DFT results

crystal, space group, case, theory, result, experiment
1T-hafnium disulphide, -, "P-for-S substitution, 1 of 18 replaced", r2SCAN+D3(BJ), lattice constant a 3.625 Å; lattice constant c 5.761 Å; mean distance from the doped site to its 3 nearest neighbours 2.552 Å; change in volume per atom -1.458 %, -
EuS, Fm-3m, -, PBEsol, lattice constant a 5.715 Å; density 6.549 g/cm³; mean distance to the nearest neighbour 2.857 Å; mean distance from S to its 6 nearest neighbours 2.857 Å, "a = 5.97 Å (NaCl type, 298 K), density 5.71 g/cm³ (pycnometry)"
Au2P3, "C2/m, No. 12", "C-for-P substitution (3-fold site), 1 of 18 replaced", r2SCAN, lattice constant a 5.834 Å; lattice constant b 14.36 Å; lattice constant c 4.661 Å; mean distance from the doped site to its 3 nearest neighbours 1.802 Å; change in volume per atom -2.578 %, -
AgYO2, "P63/mmc, No. 194", -, PBEsol, lattice constant a 3.488 Å; lattice constant c 12.25 Å, -